Simulation summary

calcium orthostannate (space group Pbam), interstitial hydrogen (H$_\text{i}$); r2SCAN with HSE06 band edges; trap level E$_t$ − E$_v$ (+/-): 3.61 eV; trap depth E$_c$ − E$_t$ (+/-): 0.89 eV